Computed values

When Co3Pd2 (space group P-3m1) is calculated with EAM (force field), the elastic constant C44 is 53.22 GPa, the Poisson's ratio (Hill average) is 0.355, the longitudinal speed of sound in a polycrystal is 5.118 km/s, the transverse speed of sound in a polycrystal is 2.423 km/s and the elastic Debye temperature is 346.9 K.
When HgS (space group I-4m2) is calculated with PET-OMat-S (machine-learned potential), the elastic constant C44 is 26.50 GPa, the Poisson's ratio (Hill average) is 0.335, the longitudinal speed of sound in a polycrystal is 3.130 km/s, the transverse speed of sound in a polycrystal is 1.559 km/s and the elastic Debye temperature is 173.6 K. Experiment gives HgS (cinnabar, P3121) a longitudinal speed of sound of 2.4 km/s and a transverse speed of sound of 1.27 km/s. Experiment gives HgS (phase not stated) a Debye temperature of 152 K (calorimetric, extrapolated to 0 K).
When CoCuO4 (space group I41md) (cell parameters taken from IrCuO4) is calculated with DFT-r2SCAN, the elastic constant C44 is 36.01 GPa and the largest spin moment on one atom is 0.859 μB.
We ran PET-MAD-S 1.6 (machine-learned potential) on Cd2MgPd5 (space group I4/mmm) and found that its elastic constant C44 is 74.57 GPa, its Poisson's ratio (Hill average) is 0.354, its longitudinal speed of sound in a polycrystal is 4.138 km/s, its transverse speed of sound in a polycrystal is 1.967 km/s and its elastic Debye temperature is 260.8 K.
We ran MACE-MPA-0 (machine-learned potential) on NiPRh (space group P4/nmm) and found that its elastic constant C44 is 67.74 GPa, its Poisson's ratio (Hill average) is 0.360, its longitudinal speed of sound in a polycrystal is 6.144 km/s, its transverse speed of sound in a polycrystal is 2.876 km/s and its elastic Debye temperature is 420.0 K.
We ran DFT-PBEsol on AgInLi2 (space group F-43m) and found that its elastic constant C44 is 41.33 GPa and its Poisson's ratio (Hill average) is 0.315.
We ran SevenNet-l3i5 (machine-learned potential) on LaMg3Zr2 (space group P4/mmm) and found that its elastic constant C44 is 29.66 GPa, its Poisson's ratio (Hill average) is 0.365, its longitudinal speed of sound in a polycrystal is 4.149 km/s, its transverse speed of sound in a polycrystal is 1.915 km/s and its elastic Debye temperature is 220.7 K.
When ordered Cd0.6Zn0.4Se0.8Te0.2 (space group R3m) is calculated with DFT-PBEsol, the elastic constant C44 is 15.46 GPa, the Poisson's ratio (Hill average) is 0.348, the longitudinal speed of sound in a polycrystal is 3.667 km/s, the transverse speed of sound in a polycrystal is 1.769 km/s and the elastic Debye temperature is 197.6 K.
When Mg3Al2O6 (space group R3m) is calculated with MACE-MPA-0 (machine-learned potential), the elastic constant C44 is 49.06 GPa, the Poisson's ratio (Hill average) is 0.365, the longitudinal speed of sound in a polycrystal is 8.379 km/s, the transverse speed of sound in a polycrystal is 3.864 km/s and the elastic Debye temperature is 583.6 K.
When Pt5Yb (space group P6/mmm) is calculated with PET-OMat-S (machine-learned potential), the elastic constant C44 is 72.15 GPa, the Poisson's ratio (Hill average) is 0.323, the longitudinal speed of sound in a polycrystal is 4.068 km/s, the transverse speed of sound in a polycrystal is 2.080 km/s and the elastic Debye temperature is 263.6 K.
When BPd2 (space group I4/mcm) (cell parameters taken from Co2B) is calculated with PET-OMat-S (machine-learned potential), the elastic constant C44 is 149.2 GPa, the Poisson's ratio (Hill average) is 0.403, the longitudinal speed of sound in a polycrystal is 8.901 km/s, the transverse speed of sound in a polycrystal is 3.588 km/s and the elastic Debye temperature is 589.2 K.
When Ca3SO6 (space group R-3) is calculated with MACE-MPA-0 (machine-learned potential), the elastic constant C44 is 57.27 GPa, the Poisson's ratio (Hill average) is 0.291, the longitudinal speed of sound in a polycrystal is 7.714 km/s, the transverse speed of sound in a polycrystal is 4.185 km/s and the elastic Debye temperature is 613.3 K.
We ran PET-MAD-S 1.6 (machine-learned potential) on ordered Zr0.5Ti0.5GeSe (space group P4mm) (cell parameters taken from ZrTiSi2Se2) and found that its elastic constant C44 is 80.36 GPa, its Poisson's ratio (Hill average) is 0.228, its longitudinal speed of sound in a polycrystal is 5.039 km/s, its transverse speed of sound in a polycrystal is 2.993 km/s and its elastic Debye temperature is 378.9 K.
We ran MACE-MPA-0+D3(BJ) (machine-learned potential) on P2Se3 (space group P-3m1) and found that its elastic constant C44 is 16.61 GPa and its Poisson's ratio (Hill average) is 0.316.
When AgAsCu2Te4 (space group I-42m) is calculated with PET-MAD-S 1.6 (machine-learned potential), the elastic constant C44 is 22.54 GPa, the Poisson's ratio (Hill average) is 0.343, the longitudinal speed of sound in a polycrystal is 3.436 km/s, the transverse speed of sound in a polycrystal is 1.680 km/s and the elastic Debye temperature is 184.7 K.
When Fe2Ni5W (space group I4/mmm) is calculated with PET-OMat-S (machine-learned potential), the elastic constant C44 is 129.5 GPa, the Poisson's ratio (Hill average) is 0.305, the longitudinal speed of sound in a polycrystal is 5.463 km/s, the transverse speed of sound in a polycrystal is 2.892 km/s and the elastic Debye temperature is 424.9 K.
When HfS6Zr2 (space group P-31m) is calculated with MACE-MPA-0+D3(BJ) (machine-learned potential), the elastic constant C44 is 7.40 GPa and the Poisson's ratio (Hill average) is 0.281.
When Al6CuLa6Si4Zn (space group P-62m) is calculated with PET-MAD-S 1.6 (machine-learned potential), the elastic constant C44 is 51.55 GPa and the Poisson's ratio (Hill average) is 0.343.
When CaMgOS (space group P63mc) is calculated with MACE-MPA-0 (machine-learned potential), the elastic constant C44 is 37.57 GPa, the Poisson's ratio (Hill average) is 0.270, the longitudinal speed of sound in a polycrystal is 6.626 km/s, the transverse speed of sound in a polycrystal is 3.720 km/s and the elastic Debye temperature is 466.8 K.
When BaIrO6Ta (space group P312) is calculated with MACE-MPA-0 (machine-learned potential), the elastic constant C44 is 29.55 GPa, the Poisson's ratio (Hill average) is 0.333, the longitudinal speed of sound in a polycrystal is 4.239 km/s, the transverse speed of sound in a polycrystal is 2.120 km/s and the elastic Debye temperature is 280.2 K.
We ran SevenNet-l3i5 (machine-learned potential) on ordered W0.625Mo0.375 (space group P4/mmm) and found that its elastic constant C44 is 68.62 GPa, its Poisson's ratio (Hill average) is 0.386, its longitudinal speed of sound in a polycrystal is 5.078 km/s, its transverse speed of sound in a polycrystal is 2.185 km/s and its elastic Debye temperature is 291.2 K.
We ran MACE-MPA-0 (machine-learned potential) on HgMg2Ti (space group P4/mmm) and found that its elastic constant C44 is 52.12 GPa and its Poisson's ratio (Hill average) is 0.269.
When HfNV2 (space group P4/nmm) is calculated with PET-OMAD-S (machine-learned potential), the elastic constant C44 is 33.69 GPa, the Poisson's ratio (Hill average) is 0.343, the longitudinal speed of sound in a polycrystal is 5.579 km/s, the transverse speed of sound in a polycrystal is 2.727 km/s and the elastic Debye temperature is 393.3 K.
We ran MACE-MPA-0 (machine-learned potential) on CuLaOP (space group R-3m) and found that its elastic constant C44 is 46.12 GPa, its Poisson's ratio (Hill average) is 0.316, its longitudinal speed of sound in a polycrystal is 5.459 km/s, its transverse speed of sound in a polycrystal is 2.829 km/s and its elastic Debye temperature is 363.2 K.
When Fe6GaSi (space group P-6m2) is calculated with SevenNet-l3i5 (machine-learned potential), the elastic constant C44 is 45.51 GPa, the Poisson's ratio (Hill average) is 0.318, the longitudinal speed of sound in a polycrystal is 5.105 km/s, the transverse speed of sound in a polycrystal is 2.639 km/s and the elastic Debye temperature is 388.3 K.
When AuK2 (space group P6/mmm) (cell parameters taken from K2Cu) is calculated with DFT-HSE06, the elastic constant C44 is -0.20 GPa.
We ran MACE-MPA-0 (machine-learned potential) on Cd2S2SeSn (space group I4mm) and found that its elastic constant C44 is 17.36 GPa, its Poisson's ratio (Hill average) is 0.321, its longitudinal speed of sound in a polycrystal is 3.765 km/s, its transverse speed of sound in a polycrystal is 1.933 km/s and its elastic Debye temperature is 225.8 K.
We ran PET-OMat-S (machine-learned potential) on AsBa2CaN (space group P4/mmm) and found that its elastic constant C44 is 32.75 GPa, its Poisson's ratio (Hill average) is 0.204, its longitudinal speed of sound in a polycrystal is 4.370 km/s, its transverse speed of sound in a polycrystal is 2.665 km/s and its elastic Debye temperature is 284.0 K.
When CoCu3Pt4 (space group P3m1) is calculated with PET-OMat-S (machine-learned potential), the elastic constant C44 is 49.36 GPa, the Poisson's ratio (Hill average) is 0.331, the longitudinal speed of sound in a polycrystal is 4.342 km/s, the transverse speed of sound in a polycrystal is 2.180 km/s and the elastic Debye temperature is 303.0 K.
We ran MACE-MPA-0 (machine-learned potential) on Nb8Ru3Zn (space group P4/mmm) and found that its elastic constant C44 is 43.62 GPa, its Poisson's ratio (Hill average) is 0.401, its longitudinal speed of sound in a polycrystal is 5.190 km/s, its transverse speed of sound in a polycrystal is 2.107 km/s and its elastic Debye temperature is 277.7 K.
When TiCr2Pt9 (space group P4/mmm) is calculated with MACE-MPA-0 (machine-learned potential), the elastic constant C44 is 119.1 GPa, the Poisson's ratio (Hill average) is 0.313, the longitudinal speed of sound in a polycrystal is 4.678 km/s, the transverse speed of sound in a polycrystal is 2.440 km/s and the elastic Debye temperature is 327.9 K.
We ran PET-OMAD-S (machine-learned potential) on Bi2GeSe2Te2 (space group R-3m) (remark: doubtful: it relaxed to a cell whose proportions differ from the given one's by over 8%) and found that its elastic constant C44 is 16.50 GPa, its Poisson's ratio (Hill average) is 0.393, its longitudinal speed of sound in a polycrystal is 2.731 km/s, its transverse speed of sound in a polycrystal is 1.146 km/s and its elastic Debye temperature is 128.1 K.